First-principles data

[transition-state theory with Eckart tunneling on PBE0-D3(BJ)//ωB97X-D3(BJ)] gas-phase oxidative-addition pathway from RhCl(PF3)2 + CH4 to RhH(CH3)Cl(PF3)2 (remark: the same calculation in ωB97M-V missed its lab check on rates; part of the path wasn't followed, so the barrier may be higher; may be far slower at low pressure): log10 k_HPL at 100 °C (k in cm³/molecule/s) = -21.0, log10 k_HPL at 200 °C (k in cm³/molecule/s) = -19.3, log10 k_HPL at 300 °C (k in cm³/molecule/s) = -18.1, log10 k_HPL at 400 °C (k in cm³/molecule/s) = -17.3